Simulation summary

orthorhombic Ca-Ag-Zn compound Ca2Ag4Zn5 (Fmmm, no. 69) by r2SCAN => mean atoms-in-molecules (AIM) basin volume for Ca 14.8 Å^3, mean atoms-in-molecules (AIM) basin volume for Ag 22.9 Å^3, mean atoms-in-molecules (AIM) basin volume for Zn 18.7 Å^3
monoclinic nickel copper arsenide (NiCuAs6) (C2/m, no. 12) by r2SCAN => mean atoms-in-molecules (AIM) basin volume for Ni 12.2 Å^3, mean atoms-in-molecules (AIM) basin volume for Cu 12.7 Å^3, mean atoms-in-molecules (AIM) basin volume for As 20.8 Å^3
Ra2VSe4 (P21/m) by r2SCAN+rVV10 => mean atoms-in-molecules (AIM) basin volume for Ra 31.6 Å^3, mean atoms-in-molecules (AIM) basin volume for V 11.2 Å^3, mean atoms-in-molecules (AIM) basin volume for Se 36.8 Å^3
hexagonal calcium rhodium silicide (CaRh6Si4) (P-6m2, no. 187) by r2SCAN => mean atoms-in-molecules (AIM) basin volume for Ca 12.2 Å^3, mean atoms-in-molecules (AIM) basin volume for Rh 16.9 Å^3, mean atoms-in-molecules (AIM) basin volume for Si 11.1 Å^3
triclinic cesium mercury tin sulfide (Cs2Hg3Sn2S8) (P-1, no. 2) by r2SCAN+rVV10 => mean atoms-in-molecules (AIM) basin volume for Cs 38.2 Å^3, mean atoms-in-molecules (AIM) basin volume for Hg 25.1 Å^3, mean atoms-in-molecules (AIM) basin volume for Sn 17.9 Å^3, mean atoms-in-molecules (AIM) basin volume for S 31.0 Å^3
monoclinic scandium palladium silicide (Sc3Pd7Si4) (C2/m, no. 12) by r2SCAN => mean atoms-in-molecules (AIM) basin volume for Sc 11.0 Å^3, mean atoms-in-molecules (AIM) basin volume for Pd 18.7 Å^3, mean atoms-in-molecules (AIM) basin volume for Si 14.3 Å^3
hexagonal Y-Au-Al compound Y4Au9Al13 (P-6m2, no. 187) by r2SCAN => mean atoms-in-molecules (AIM) basin volume for Y 16.3 Å^3, mean atoms-in-molecules (AIM) basin volume for Au 34.3 Å^3, mean atoms-in-molecules (AIM) basin volume for Al 8.5 Å^3
trigonal Mg2TeS (P3m1, no. 156) by r2SCAN+rVV10 => mean atoms-in-molecules (AIM) basin volume for Mg 6.9 Å^3, mean atoms-in-molecules (AIM) basin volume for Te 53.4 Å^3, mean atoms-in-molecules (AIM) basin volume for S 42.9 Å^3